HSE gives NaP (space group No. 19) a calculated minimum direct band gap of 1.60 eV, a ρ of 2.10 g/cm³ and a formation energy with respect to competing phases of -26 meV per atom.